Computed values

## amorphous SiO2 with a surface OH density of 4.1 nm⁻², etch step (*O)2SiF2 + Cl2(g) → (*O)SiClF2 + *OCl (Cl2 breaking the Si-O back bond; once the site has reacted with 1 HF), attack on the 1.60 Å bond of the Si with pre-reaction bonds to F (1.57, 1.58 Å) and O (1.60, 1.61 Å), in a cell of 1.45 nm²
r2SCAN+rVV10 results
remark: one patch of a glass that a learned potential made; one site of one small amorphous model; the surface is metastable, as it has a lower form; charges from the smooth valence density
q_Bader summed over the atoms from the gas (adsorbed product state): -0.53 e